[r²SCAN+rVV10] tetragonal (P42/nmc) ZrO2:Al with Al at a cation-site fraction of 6.25% and compensating V_O at an O-site fraction of 1.56%, fully relaxed, single Zr30Al2O63 SQS: density (ρ) = 5.921 g/cm^3, effective polar phonon frequency ω_eff = 225 cm⁻¹
[r²SCAN+rVV10] P42/nmc tetragonal Hf0.5Zr0.5O2:N (3.12% of anion sites) with charge-compensating V_O (1.56% of O sites), polar-phase (001) in-plane lattice, ε_∥ = 0%, this phase in its lowest-energy epitaxial orientation, single quasirandom Hf16Zr16O61N2 supercell (remark: the tetragonal cell is distorted, and is tetragonal only on average): density (ρ) = 8.215 g/cm^3, effective polar phonon frequency ω_eff = 201 cm⁻¹
[r²SCAN+rVV10] monoclinic Hf0.5Zr0.5O2, space group P21/c, doped with strontium (3.12% of cation sites) and containing 1.56% compensating oxygen vacancies, polar-phase (001) in-plane lattice, ε_∥ = +1%, this phase in its lowest-energy epitaxial orientation, single quasirandom Zr16Hf15SrO63 supercell: density (ρ) = 7.747 g/cm^3, effective polar phonon frequency ω_eff = 332 cm⁻¹
[r²SCAN+rVV10] wurtzite AlN alloyed with Mg and Zr at 8.33% and 8.33% of the cation sites, respectively, (0001) film, +3% epitaxial strain, one Al40Mg4Zr4N48 SQS supercell: density (ρ) = 3.394 g/cm^3, ω_eff,⊥ of the polar phonons (⊥ c) = 595 cm⁻¹, effective polar phonon frequency parallel to c = 501 cm⁻¹
[r²SCAN+rVV10] tetragonal (P42/nmc) HfO2:Ba with Ba at a cation-site fraction of 3.12% and compensating V_O at an O-site fraction of 1.56%, polar-phase (111) in-plane lattice, ε_∥ = +1%, this phase in its lowest-energy epitaxial orientation, single quasirandom Hf31BaO63 supercell (remark: the tetragonal cell is distorted, and is tetragonal only on average): density (ρ) = 10.345 g/cm^3, effective polar phonon frequency ω_eff = 239 cm⁻¹
[r²SCAN+rVV10] polar orthorhombic (Pca21) ZrO2, (101) film at -2% biaxial strain: density (ρ) = 6.174 g/cm^3, effective polar phonon frequency ω_eff = 320 cm⁻¹
[r²SCAN+rVV10] In,Nb-codoped polar orthorhombic ZrO2 (Pca2₁) with 6.25% In and 6.25% Nb on the cation sites, fully relaxed, single Zr28In2Nb2O64 SQS: density (ρ) = 6.129 g/cm^3, effective polar phonon frequency ω_eff = 303 cm⁻¹
[r²SCAN+rVV10] polar Pca2₁ phase of HfO2 with 6.25 cat.% Gd and compensating vacancies on 1.56% of O sites, (001) film, +1% epitaxial strain, one Hf30Gd2O63 SQS supercell: density (ρ) = 10.182 g/cm^3, effective polar phonon frequency ω_eff = 292 cm⁻¹